* orthorhombic PdLi2O2(010) surface in Immm, no. 71, 5.7 Å film: GGA-PBEsol (remark: doubtful: it includes the strain energy of another functional's geometry) surface energy per unit area 0.70 J/m2
* hexagonal NiRuSi(10-10) surface in P-62m, no. 189, 5.8 Å film: r²SCAN surface energy per unit area 2.25 J/m2
* orthorhombic NiB(001) surface in Cmcm, no. 63, 7.4 Å film: GGA-PBE (remark: doubtful: it includes the strain energy of another functional's geometry) surface energy per unit area 2.47 J/m2
* trigonal MgGeN2(11-20) surface in P3m1, no. 156, 9.6 Å film: PET-OMat-S (machine-learned potential) surface energy per unit area 1.06 J/m2
* orthorhombic CdSb2(100) surface in Pna2_1, no. 33, 11.3 Å film: PBE+D3(BJ) (remark: doubtful: it includes the strain energy of another functional's geometry) surface energy per unit area 0.40 J/m2
* rhombohedral GaInO3(0001) surface in R-3, no. 148, 14.3 Å film: GGA-PBE surface energy per unit area 1.01 J/m2
* In4GaP5 in Imm2, (100) surface, 4.1 Å film: PET-OMat-S (machine-learned potential) surface energy per unit area 0.48 J/m2
* orthorhombic Pd2GeSi(100) surface in Pmn2_1, no. 31, 6.9 Å film: revPBE (remark: doubtful: it includes the strain energy of another functional's geometry) surface energy per unit area 1.19 J/m2
* orthorhombic CrNbP(001) surface in Pnma, no. 62, 3.7 Å film: CHGNet 0.3.0 (machine-learned potential) surface energy per unit area 1.62 J/m2
* rutile VO2(001) surface, 4.2 Å film: PET-OMat-S (machine-learned potential) surface energy per unit area 1.67 J/m2
* fluorite-type Al2Au(110) surface, 10.7 Å film: DFT-LDA (remark: doubtful: it includes the strain energy of another functional's geometry) surface energy per unit area 1.40 J/m2
* tetragonal AlLaCaO4(100) surface in I4mm, no. 107, 7.4 Å film: GGA-PBEsol surface energy per unit area 1.27 J/m2